Simulation summary

ordered PtS₀.₆SeTe₀.₄ (P3m1, No. 156), -3% biaxial strain in the (0001) plane, other dimensions held | r²SCAN+D3(BJ) | lowest optical phonon at the zone centre (negative if imaginary) 15.44 cm⁻¹
ordered Ga₁.₅Al₀.₅PBi (R3m, No. 160) | PBEsol | density of states within about 0.2 eV of the Fermi level 0.094 states/eV per atom | shear modulus (Hill average) 26.20 GPa | Young's modulus (Hill average) 67.90 GPa | elastic constant C11 91.41 GPa | elastic constant C12 39.70 GPa | elastic constant C13 32.21 GPa
ordered InSe₀.₅S₀.₅ (P2/m, No. 10) | WC | calculated smallest direct gap 1.436 eV
TaNbSi₃C₅ (P3m1, No. 156) | mBEEF (remark: doubtful: the average over energy may be far from the value at the Fermi level itself, and can even change the other way) | density of states within about 0.2 eV of the Fermi level 0.320 states/eV per atom
NiSn (P6₃/mmc, No. 194) | r2SCAN | lattice constant a 3.946 Å | lattice constant c 5.043 Å | density 8.663 g/cm³ | mean distance to the nearest neighbour 2.563 Å | shortest distance from Sn to its first shell of neighbours 2.604 Å | longest distance from Sn to its first shell of neighbours 2.604 Å [expt.: a = 4.089, c = 5.184 Å (NiAs type)]
AgAuCuVTe₄ (P222, No. 16) | HISS | calculated band gap 1.10 eV
W3SnSe4Te4 (Pmm2) | PBEsol | density of states within about 0.4 eV of the Fermi level 0.294 states/eV per atom
ordered PbS₀.₈Te₀.₂ (R3̄m, No. 166) | PET-OMat-S (machine-learned potential) | volume 28.6 Å³/atom